We ran harmonic transition-state theory on r2SCAN+rVV10//rev-vdW-DF2 on the bond scission of adsorbed CH2CCH that gives CHCCH* and H* on rhodium (100) (remark: the same calculation in rev-vdW-DF2 missed its lab check on barriers) and found that its log10 of the forward rate coefficient in s⁻¹ at 200 °C is 6.4, its log10 of the forward rate coefficient in s⁻¹ at 300 °C is 7.6, its log10 of the forward rate coefficient in s⁻¹ at 400 °C is 8.5 and its log10 of the reverse reaction rate per site in s⁻¹ at unit coverages and 300 °C is 7.0. When splitting of SiH(CH3)3* into SiH(CH3)2* and CH3* on the (0001) face of ruthenium with preadsorbed fluorine at 11.8 × 10¹⁴ cm⁻² (surface cell area 1.02 nm²) is calculated with harmonic transition-state theory on r2SCAN+rVV10//rev-vdW-DF2 (remark: the same calculation in rev-vdW-DF2 missed its lab check on clean surfaces' barriers; only an estimate, as no saddle converged; may be too fast, as any rise to the separated fragments isn't counted), the log10 of the forward rate coefficient in s⁻¹ at 200 °C is -6.9, the log10 of the forward rate coefficient in s⁻¹ at 300 °C is -3.8, the log10 of the forward rate coefficient in s⁻¹ at 400 °C is -1.6 and the log10 of the reactive sticking probability at 300 °C, assuming no blocking by the layer is -12.7. When the formation of C* and O* from CO* on Ir(211) already covered by 9.1 CO per nm² (surface cell area 1.09 nm²) is calculated with harmonic transition-state theory on optB88-vdW//rev-vdW-DF2 (remark: the same calculation in rev-vdW-DF2 missed its lab check on clean surfaces' barriers), the log10 of the forward rate coefficient in s⁻¹ at 200 °C is -17.0, the log10 of the forward rate coefficient in s⁻¹ at 300 °C is -11.8, the log10 of the forward rate coefficient in s⁻¹ at 400 °C is -8.2, the log10 of the reverse reaction rate per site in s⁻¹ at unit coverages and 300 °C is 4.2 and the log10 of the reactive sticking probability at 300 °C, assuming no blocking by the layer is -14.8. We ran harmonic transition-state theory on optB88-vdW//rev-vdW-DF2 on MoOCl3* → MoOCl2* + Cl* on Mo(110) already carrying 10.7 × 10¹⁴ CO/cm² (surface cell area 1.12 nm²) (remark: the same calculation in rev-vdW-DF2 missed its lab check on clean surfaces' barriers; an adsorbed state may be short-lived; it may split as it lands; the saddle has no imaginary mode on a rigid slab; may be too fast, as any rise to the separated fragments isn't counted) and found that its log10 of the forward rate coefficient in s⁻¹ at 200 °C is 13.0, its log10 of the forward rate coefficient in s⁻¹ at 300 °C is 13.1 and its log10 of the forward rate coefficient in s⁻¹ at 400 °C is 13.1.